formula & symmetry & system & observed & theory & result \\
\hline
BaSrHfPbO$_{6}$ & Pmm2, orthorhombic & on the lattice of BaSrHfTiO6 & - & HSE06 hybrid DFT & calculated band gap 3.9 eV \\
La$_{2}$YNbO$_{7}$ & Ama2, orthorhombic & - & - & MACE-MPA-0 (machine-learned potential) & enthalpy of formation -3.5 eV atom⁻¹ \\
HfZrSe$_{4}$ & R$\bar{3}$m, rhombohedral & - & - & DFT (PBEsol) & lattice constant a 4.947 Å; c 17.88 Å; volumetric mass density 7.696 g cm⁻³; average nearest-neighbor distance 2.661 Å; minimum first-shell coordination distance d$_{min}$ of Hf 2.638 Å; distance from Hf to its farthest first-shell neighbor 2.872 Å \\
Ni$_{4}$N & P$\bar{4}$3m, cubic & -1% biaxial strain in the (001) plane & - & DFT (PBE) & V/N 11 A^3/atom \\
Nb2V2CN3 & Imm2 & +3% uniaxial strain along [001] & - & DFT (PBEsol) & N(E) within ~0.2 eV of E$_{F}$ 0.497 states/eV per atom; strain-induced change in total energy 11.94 meV per atom; axial stress under uniaxial loading (tensile positive) 13.33 GPa \\
Mn$_{3}$Ag$_{2}$Cu$_{5}$ & P4/mmm, tetragonal & - & - & DFT (PBEsol) & net spin moment 1.1 Bohr magnetons per atom \\
Sn$_{4}$S$_{5}$Te$_{2}$Se & - & two-dimensional crystal, -0.5% biaxial strain in its plane & - & DFT-LDA & calculated band gap 0.0 eV \\
WC-type MoN & - & - & - & r2SCAN meta-GGA & N(E) within ~0.2 eV of E$_{F}$ 0.536 states/eV per atom; average band velocity magnitude at E$_{F}$ 6.409 10⁵ m/s \\
In$_{2}$SeS & Pm, monoclinic & -2% uniaxial strain along [100] & - & HSE06@PBE & calculated band gap 1.3 eV \\
Zn$_{2}$SiO$_{4}$ & I4/mmm, tetragonal & - & Zn2SiO4 (R-3): formation enthalpy = -1636.7 kJ/mol, or -2.4233 eV/atom (298 K) & DFT (PBE) & enthalpy of formation -1.6 eV atom⁻¹ \\
Cd$_{4}$HgTe$_{5}$ & Imm2, orthorhombic & - & - & DFT-LDA & V/N 33 A^3/atom \\
ScPbSe$_{2}$I & I$\bar{4}$m2, tetragonal & - & - & MACE-MPA-0 (machine-learned potential) & minimum optical phonon frequency ω$_{min}$ at the Γ point (imaginary modes negative) 31.28 1/cm \\